Calculated properties

[rev-vdW-DF2] H-terminated Si(111) (one H per surface Si atom), band of the antisymmetric Hf-Cl stretch of Cl bonded to Hf (2 modes per cell) at the reacting site after the step Si-H* + HfCl4 → Si-HfCl3* + HCl, cell area 1.2 nm² (remark: the product may have lower forms): harmonic band position averaged over modes with intensities as weights = 388 cm⁻¹
[r2SCAN meta-GGA] cubic GaAs [F-43m], (110) surface, 18.0 Å slab model cleaved across an interlayer gap of 2.00 Å, relaxed with (1×1) periodicity, each face ending in Ga and As, Ga atom 0.68 Å deeper than the atom nearest the vacuum: out-of-plane displacement Δz from the bulk site (positive outward) = -0.45 angstrom, displacement parallel to the surface from the ideal bulk site = 0.40 angstrom, partial charge from Bader analysis = 0.66 e, minimum Ga-As distance = 2.423 angstrom
[r2SCAN+rVV10//rev-vdW-DF2] the reaction BCl2* → BCl* + Cl* on Co(0001) (remark: not checked against measurements): ΔE_r (each adsorbed species calculated separately) = -0.95 eV
[r2SCAN meta-GGA] amorphous Ga2O3, O atom (neighbours Ga at 1.82 Å (which has 3 O), Ga at 1.87 Å (5 O), Ga at 1.93 Å (5 O); 6.1 Å from the defect) at an O vacancy holding one H (charge 0; as H on metal; the missing O was bonded to 3 Ga; nearest metals Ga at 1.8 Å, Ga at 1.8 Å, Ga at 1.9 Å, Ga at 3.1 Å and Ga at 3.7 Å) (remark: a learned potential made the glass; this form is never the stable one in HSE06): N_s↑ − N_s↓ in the atom's PAW sphere = 0.007 electrons, p-orbital spin population in the atom's PAW sphere = 0.050 electrons